DFT results

crystal & system & method & remark & result \\
\hline
P-doped silica glass (PSG, atomic P/Si = 1/8, Si32P4O74 supercell) & reaction P=O + H2O → P(OH)-OH of one molecule with one P=O bond, at one 1.45 Å bond picked for a low transition state, with the attacked P bonded to 4 O, and the double bond's O to 1 P, in the product & r2SCAN+rVV10 & the glass is a bond-switching model & distance from the attacked P to the double bond's O 1.60 Å; distance between the attacked P and the O of the molecule 1.66 angstrom; distance between the O of the molecule and the transferred H 2.07 angstrom; distance from the double bond's O to the transferred H 0.97 Å \\
borophosphosilicate glass with three B and two P to 14 Si (modelled as Si28B6P4O75) & reaction P=O + HF → P(F)-OH of one molecule with one P=O bond, at one 1.46 Å bond picked for a low transition state and for a low product, with the attacked P bonded to 4 O, and the double bond's O to 1 P, in the product & r2SCAN+rVV10 & the glass is a bond-switching model & distance from the attacked P to the double bond's O 1.57 Å; distance between the attacked P and the F of the molecule 1.74 angstrom; distance between the F of the molecule and the transferred H 2.11 angstrom; distance from the double bond's O to the transferred H 1.01 Å \\